Computed values

Calculations on acetone adsorbed on Si(100)-(2×1), with one OH and one H on each dimer, and every OH on the same side of the row (coverage 0.85 per nm², reacted: C3H7O (with H from the surface, on Si)) with ωB97M-V//r²SCAN+rVV10 (remark: not checked against measurements; other products may be lower) yield an adsorption energy of the reacted state relative to the gas-phase molecule (negative if exothermic) of -1.74 eV. Calculations on an O atom (bonded to 1 In and 2 Zn at 1.88 to 2.04 Å) in melt-quenched amorphous InGaZnO4 (quench rate 270 K/ps) (melt-quench model no. 2, without defects) with HSE06 on r²SCAN geometries (remark: such values missed their lab check; a learned potential made the glass) yield a C_Q(¹⁷O) of 5.49 MHz. Calculations on Ag diffusion in the fcc Au matrix, away from grain boundaries with PBEsol (remark: the same calculation in r2SCAN missed its lab check) yield an energy of substitutional Ag relative to the lowest-energy Ag configuration there of 0.00 eV and a substitutional silver–gold vacancy pair energy relative to the most stable silver state there of 0.61 eV. With HSE06 ΔSCF on r²SCAN geometries, we obtain for Sn on Ga's site next to a vacancy of N in wurtzite GaN (P63mc) (charge +2, atom: Sn with 3 N at 2.10 to 2.11 Å, part of the defect) (remark: such values missed their lab check, which had only other elements) a Sn 3d core-level shift with respect to Sn_Ga in the +1 charge state of 0.00 eV.